First-principles data

Within r2SCAN, BaPt4In [No. 216] is found to have a density of states within about 0.2 eV of the Fermi energy of 0.296 states/eV per atom.
YRuAl [No. 189] was studied in PBEsol, where its E_form equals -0.52 eV/atom.
ordered Hf0.5Zr0.5Rh3 [No. 123] was studied in HSE06, where its computed bandgap equals 0.00 eV.
In4As2PSb [No. 82] (-1% isotropic strain within the (001) plane) was studied in HSE06, where its atomic volume equals 28.9 Å³ per atom.
In3AlP3As [Cm] (on the lattice of In3AlP3Sb) was studied in PET-OMat-S+D3(BJ) (machine-learned potential) (remark: without LO-TO splitting), where its ω_max(Γ) equals 387 cm^-1.
Al5P4As [Imm2] (at 8 GPa) was studied in HSE06, where its computed bandgap equals 1.95 eV.
SrHgCu2As2 [P-3m1] was studied in r2SCAN, where its atomic volume equals 20.0 Å³ per atom.
TaVTi4Ga2 [I4/mmm] (-2% biaxial strain in the (001) plane) was studied in r2SCAN (remark: without LO-TO splitting), where its ω_max(Γ) equals 277 cm^-1.